Calculated properties

- rhombohedral VBSe3 (R-3): r2SCAN+rVV10 (remark: metallic, and in good metals electrons carry most of the heat) B/G 1.87, longitudinal wave velocity 3.94 km/s, shear-wave speed cs 2.20 km/s, Debye-averaged speed of sound 2.45 km/s, Debye temperature θD 275 K, κph,min 0.66 W/m·K